Calculated properties

Task: estimate the r2SCAN+rVV10 result for triclinic Ag5Br7 (No. 2).
Answer: states at the Fermi level 0.57 per eV per atom

Q: What does r²SCAN give for rhombohedral SrRhZnIn (No. 160)?
A: The states at the Fermi level is 0.75 per eV per atom.

Q: What does r²SCAN give for tetragonal SrCoNiGe2 (No. 119)?
A: The states at the Fermi level is 0.40 per eV per atom.

Q: What does r2SCAN+U give for CoCrTeO6 (P-31c)?
A: The states at the Fermi level is 0.27 per eV per atom.

Task: estimate the r²SCAN result for monoclinic Ba5RhAu2 (No. 15).
Answer: states at the Fermi level 0.70 per eV per atom

Q: What does r²SCAN give for Pd5Pt6Zn (Immm)?
A: The states at the Fermi level is 1.47 per eV per atom.

Q: What does r²SCAN give for ThAuSi (P-6m2)?
A: The states at the Fermi level is 0.76 per eV per atom.

Task: estimate the r²SCAN result for tetragonal Nb2Co (No. 140).
Answer: states at the Fermi level 0.83 per eV per atom

Q: What does r²SCAN give for monoclinic Ba4PdBi (No. 15)?
A: The states at the Fermi level is 0.65 per eV per atom.

Q: What does r²SCAN give for tetragonal Sr2Pt4ZnAl3 (No. 115)?
A: The states at the Fermi level is 0.40 per eV per atom.

Task: estimate the r²SCAN result for monoclinic BaPd3Sb2 (No. 12).
Answer: states at the Fermi level 0.44 per eV per atom

Task: estimate the r²SCAN result for hexagonal Hf3RhCu2Al3 (No. 189).
Answer: states at the Fermi level 0.58 per eV per atom

Task: estimate the r²SCAN result for Mg2NiZn2 (Ibam).
Answer: states at the Fermi level 0.28 per eV per atom

Task: estimate the r2SCAN+rVV10 result for tetragonal Sr2SnBi4 (No. 115).
Answer: states at the Fermi level 0.29 per eV per atom

Q: What does r²SCAN give for cubic CuCo4S8 (No. 216)?
A: The states at the Fermi level is 0.66 per eV per atom.

Q: What does r²SCAN give for orthorhombic LaScGa3 (No. 63)?
A: The states at the Fermi level is 0.39 per eV per atom.

Task: estimate the r²SCAN result for monoclinic Ag3Pd3GaO8 (No. 12).
Answer: states at the Fermi level 0.040 per eV per atom

Q: What does r²SCAN give for perovskite-type YRh3B (Pm-3m)?
A: The states at the Fermi level is 0.60 per eV per atom.

Q: What does r2SCAN+rVV10 give for TiSe2 (P63mc)?
A: The states at the Fermi level is 0.20 per eV per atom.

Q: What does r²SCAN give for rhombohedral Hf2NbMn9 (No. 166)?
A: The states at the Fermi level is 0.72 per eV per atom.

Q: What does r²SCAN give for La2NiRh (Fm-3m)?
A: The states at the Fermi level is 0.54 per eV per atom.

Q: What does r²SCAN give for tetragonal Ba2Pt4InSn3 (No. 115)?
A: The states at the Fermi level is 0.58 per eV per atom.

Task: estimate the r²SCAN result for orthorhombic LuThPt2 (No. 38).
Answer: states at the Fermi level 0.71 per eV per atom

Task: estimate the r²SCAN result for orthorhombic Ca2Ni5Si4 (No. 69).
Answer: states at the Fermi level 0.61 per eV per atom

Q: What does r2SCAN+rVV10 give for rock-salt terbium bismuthide?
A: The states at the Fermi level is 0.12 per eV per atom.

Q: What does r²SCAN give for Mn2CuSn2 (Pmma)?
A: The states at the Fermi level is 0.41 per eV per atom.

Task: estimate the r²SCAN result for monoclinic Zn5Ga6Al (No. 12).
Answer: states at the Fermi level 0.27 per eV per atom

Task: estimate the r²SCAN result for monoclinic Ca3Y2Sb3O14 (No. 12).
Answer: states at the Fermi level 0.22 per eV per atom

Task: estimate the r²SCAN result for orthorhombic LaPO (No. 63).
Answer: states at the Fermi level 0.17 per eV per atom

Task: estimate the r²SCAN result for orthorhombic Pd6TeSe (No. 38).
Answer: states at the Fermi level 0.46 per eV per atom

Q: What does r²SCAN give for trigonal SrGaGe2 (No. 164)?
A: The states at the Fermi level is 0.13 per eV per atom.

Q: What does r²SCAN give for tetragonal Cr3GeN (No. 115)?
A: The states at the Fermi level is 0.66 per eV per atom.